{"compound": "Sn2ZrPbO6", "space_group": "P4mm", "method": "HSE06", "calculated lowest direct band-gap energy E_dir [eV]": 3.323}
{"compound": "trigonal In1 O4 W1", "space_group": "P-3m1", "method": "HSE06", "calculated lowest direct band-gap energy E_dir [eV]": 5.232}
{"compound": "monoclinic Fe1 P1 Te1", "space_group": "P2_1/c", "method": "B3PW91", "calculated lowest direct band-gap energy E_dir [eV]": 2.249}
{"compound": "monoclinic Al2 S1 Se1 Te1", "space_group": "Cm", "system": "on the lattice of Ga2SSeTe", "method": "evGW0@r2SCAN", "calculated lowest direct band-gap energy E_dir [eV]": 2.705}